{"formula": "CoIr5Al6", "sg": "Cmmm", "xc": "r2SCAN", "bulk modulus [GPa]": 235}
{"formula": "AgC12N2H8Cl", "sg": "C2", "xc": "r2SCAN+rVV10", "bulk modulus [GPa]": 18}